Calculated properties

Calculations on a missing Ag atom (VAg) in AgBiCr2O8 (space group I-4) with DFT-HSE06 (remark: further charges may be stable; By its imaginary polar vibration the perfect crystal would distort at 0 K, and these numbers are for the undistorted form) yield a (+/-) level relative to the valence band maximum of 0.64 eV and a (+/-) level's depth below the conduction band minimum of 1.90 eV.

Calculations on C4H4BrCsN2O3 (100) (space group P2_1/c) (outermost layer Br, subsurface CsO) with r²SCAN+rVV10 yield a filled surface-state level above Ev of 0.13 eV and a mean tensile surface stress (τ11 + τ22)/2 of 0.1 N/m.

With DFT-r2SCAN, we obtain for the (001) surface of PrMoO4Br (space group P-1) (ending in O over Br and Mo) an outward relaxation of surface O atoms relative to the slab center of -0.19 Å.

With r²SCAN+rVV10 with HSE06 band edges, we obtain for a native S interstitial (S_{i}) in In2Se2S (space group I4_1md) a (2+/0) level relative to the valence band maximum of 0.08 eV, a (2+/0) level's depth below the conduction band minimum of 2.27 eV, a (0/2-) level relative to the valence band maximum of 1.81 eV and a (0/2-) level's depth below the conduction band minimum of 0.54 eV.

Calculations on the (100) surface of Ag2SnTeSe2 (space group Cmc21) (ending in AgSe over SnTe, from the bulk band edges) with r²SCAN+rVV10 yield an ionization potential of 5.24 eV.

Calculations on the (001) surface of BaIr2Si9 (space group C2/c) (ending in Si over 2 Si, from the bulk band edges) with DFT-HSE06 yield an ionization potential of 4.56 eV.

With DFT-r2SCAN, we obtain for niobium indium carbide MAX phase (10-10) (space group P6_3/mmc) (outermost layer In (out of Nb2In), subsurface 2 Nb (out of Nb2In) and 2 C) a mean tensile surface stress (τ11 + τ22)/2 of 1.4 N/m.

Calculations on SrCu4Sn2 (310) (space group I4/mcm) (outermost layer Cu, subsurface Sn) with DFT-r2SCAN yield a mean tensile surface stress (τ11 + τ22)/2 of 0.6 N/m.

Calculations on a neutral missing Al atom (VAl) in In3AlSb4 (space group I-42m) (under aluminum-rich conditions) with r²SCAN+rVV10 yield an E_f of 2.54 eV.

Calculations on MnTaO4 (11-1) (space group P2/c) (outermost layer O, subsurface O, O and MnTa) with r²SCAN+U yield an outward relaxation of surface O atoms relative to the slab center of -0.04 Å.

With DFT-HSE06, we obtain for PdAu2F8 (10-1) (space group P2_1/c) (outermost layer F, subsurface AuF2 (out of AuF3), F (out of AuF3) and Pd, from the bulk band edges) an electron affinity (EA) of 5.95 eV.

Calculations on a (001)-oriented surface of BaBiO(BO3) (space group Pnma) (outermost layer Ba, subsurface 2 O, from the bulk band edges) with DFT-r2SCAN yield an ionization potential of 4.95 eV.

With r²SCAN with HSE06 band edges, we obtain for Cr at the vanadium position (Cr_{V}) in SrV2O6 (strontium metavanadate) (space group C2/m) (remark: The perfect crystal gains by a distortion that a defect or a carrier set off in another calculation, so it is probably unstable at 0 K, and these numbers are for the undistorted form) a ZPL for capture of a valence-band hole (initial charge state 0) of 2.01 eV, a structural relaxation energy after a defect of charge 0 captures a hole of 0.95 eV, an average phonon energy ⟨ħω⟩ for hole trapping at a defect of charge 0 of 73 meV, a classical barrier ΔEb for non-radiative hole capture in the 0 charge state of 0.30 eV, a vertical emission energy for radiative hole capture by the 0 state of 1.06 eV and an emission FWHM at 300 K for hole capture in charge state 0 of 0.66 eV.

With r²SCAN with HSE06 band edges, we obtain for a missing As atom (VAs) in Na3Cd2AsO6 (space group C2/m) a (+/0) level relative to the valence band maximum of 0.83 eV, a donor ionization energy (+/0) of 2.14 eV, an acceptor ionization energy (0/-) of 1.48 eV, a (0/-) level's depth below the conduction band minimum of 1.49 eV, a (-/2-) level relative to the valence band maximum of 2.03 eV and a (-/2-) level's depth below the conduction band minimum of 0.93 eV.

Calculations on a dilute Al solute in HfMn6Sn6 (space group P6/mmm) with DFT-r2SCAN (remark: it replaces Sn) yield a dissolution enthalpy under solute-saturated conditions of 0.20 eV and a solute-induced volume change of -6.1 Å³ per solute atom.

Calculations on Sr3Cu2Sc2O5S2 (103) (space group I4/mmm) (outermost layer half a plane of Sr, subsurface S, from the bulk band edges) with DFT-HSE06 yield an electron affinity (EA) of 1.06 eV.

Calculations on a native Y interstitial (Y_{i}) in Y2MoO3(SeO3)3 (space group P-1) with r²SCAN with HSE06 band edges yield a (3+/+) level relative to the valence band maximum of 2.01 eV, a (3+/+) level's depth below the conduction band minimum of 2.18 eV, a (+/0) level relative to the valence band maximum of 3.28 eV and a donor ionization energy (+/0) of 0.90 eV.

Calculations on the Mo-F pair (MoIn–FO) in bixbyite indium oxide (space group Ia-3) with DFT-HSE06 yield a (4+/3+) level relative to the valence band maximum of 1.30 eV, a (4+/3+) level's depth below the conduction band minimum of 1.30 eV, a (3+/2+) level relative to the valence band maximum of 1.98 eV and a (3+/2+) level's depth below the conduction band minimum of 0.62 eV.

With DFT-r2SCAN, we obtain for EuAu2Si2 (001) (space group I4/mmm) (outermost layer half a plane of Eu, subsurface Si) a mean tensile surface stress (τ11 + τ22)/2 of 0.3 N/m.

Calculations on a self-trapped hole in Mg2ZnSeS2 (space group Cmc21) with DFT-r2SCAN yield a self-trapping energy EST of 0.20 eV, an energy level above the valence band maximum of 1.26 eV, a distortion energy E_dist of 1.06 eV and a hopping energy barrier E_hop of 0.13 eV.

Calculations on the Si-Ca pair (SiAl–CaLa) in rhombohedral lanthanum aluminate with DFT-HSE06 yield a binding energy ((Ca_{La}-Si_{Al})^• from Ca_{La}^× + Si_{Al}^•, > 0 is attractive) of 0.03 eV and a binding energy ((Ca_{La}-Si_{Al})^× from Ca_{La}′ + Si_{Al}^•, > 0 is attractive) of 0.15 eV.

Calculations on the (10-10) surface of hexagonal WSi2 (space group P6222) (ending in half a plane of W over 2 Si, from the bulk band edges) with DFT-r2SCAN yield an electron affinity (EA) of 3.82 eV.

Calculations on the vacancy-Mg pair (VCu–MgCu) in cuprite cuprous oxide with DFT-HSE06 (remark: the host may rearrange around Mg_Cu(-1)) yield a binding energy (Fermi energy at the conduction band edge, > 0 is attractive) of 1.60 eV.

Calculations on UTe4Br5 (011) (space group P-1) (outermost layer Te, subsurface Te, Te (out of Te2Br), Te, Te, TeBr (out of Te2Br), TeBr, Te and 2 Br, from the bulk band edges) with r²SCAN+rVV10 yield an ionization potential of 5.04 eV.

Calculations on CoIn2 (11-1) (space group P-1) (outermost layer In, subsurface Co) with DFT-r2SCAN yield a mean tensile surface stress (τ11 + τ22)/2 of 1.5 N/m.

With DFT-r2SCAN, we obtain for YNi6Si4 (20-21) (space group P-6m2) (outermost layer NiSi, subsurface Ni and, on the other side, outermost layer Si, subsurface Ni2Si2) an average surface formation energy of 1.71 J/m² and a half the trace of the mean surface stress tensor (tensile positive) of 2.0 N/m.

With r²SCAN with HSE06 band edges, we obtain for Ca vacancy in Ca2Ta2O7 (space group C2/m) (in the growth that favours it most) an E_f(q = +4, EF = E_VBM) of 2.80 eV, an E_f(q = +3, EF = E_VBM) of 2.71 eV, an E_f(q = +1, EF = E_VBM) of 4.03 eV, an E_f(q = -1, EF = E_VBM) of 6.59 eV and an E_f(q = -2, EF = E_VBM) of 8.56 eV.

Calculations on a neutral missing Zn atom (VZn) in Zn2GeSiP4 (space group I-4) (Wyckoff 2a, (x, y, z) = (0, 0, 0), Zn-rich chemical potentials) with DFT-r2SCAN yield an unrelaxed defect formation energy of 3.71 eV and a ΔM_net of 0.0 Bohr magnetons.

With DFT-HSE06, we obtain for N at the O position (NO) in litharge (lead(II) oxide) (remark: further charges may be stable) an acceptor ionization energy (0/-) of 0.59 eV and a (0/-) level's depth below the conduction band minimum of 1.37 eV.

With r²SCAN with HSE06 band edges, we obtain for S vacancy in Ag3Cu3P2S8 (space group P1) (site 1a at 0.4 0.5 0.78, in the growth that favours it most) (remark: further charges may be stable) an E_f(q = 0, EF = E_VBM) of 0.74 eV.

With r²SCAN+rVV10 with HSE06 band edges, we obtain for Se at the Te position (SeTe) in α-gallium germanium telluride (in the growth limit that most favours this defect) a defect formation energy at mid-gap of 0.04 eV.

With DFT-r2SCAN, we obtain for Tb3InS6 (010) (space group Pnnm) (outermost layer half a plane of In, subsurface S) (remark: 4f levels left out) a filled surface-state level above Ev of 0.47 eV and a mean tensile surface stress (τ11 + τ22)/2 of -0.6 N/m.